| Formula | Space group | Method | Shear elastic modulus [GPa] | E-modulus [GPa] |
|---|---|---|---|---|
| rhombohedral MnZrO3 | R3c | r²SCAN+U | 75 | 197 |
| monoclinic ZrTa3N6 | P2_1/m | r²SCAN | 151 | 386 |